Computed values

organosilica glass (SiCOH) with Si:CH3 = 3:1 (model composition Si₃₀C₁₀O₅₅H₃₀), one triplet O2 molecule, most favorable site in one cell, center to nearest glass atom 2.75 Å before insertion, shortest contact after insertion 2.55 Å for O–H, no thermal motion by r²SCAN+rVV10 (remark: the glass is a bond-switching model; the search can miss sites where the gas takes an electron or reacts) → largest harmonic wavenumber of the guest species with the host immobilized 1630 cm-1, 2nd highest harmonic vibrational wavenumber of the guest in the rigid glass 90 cm-1, guest harm. vib. freq. (3rd highest, glass fixed) 80 cm-1, guest harm. vib. freq. (4th highest, glass fixed) 70 cm-1, guest harm. vib. freq. (5th highest, glass fixed) 60 cm-1, guest harm. vib. freq. (6th highest, glass fixed) 50 cm-1